Calculated properties

- Cl6Li2Os in R-3: TM magnetization M 0.2 μB/atom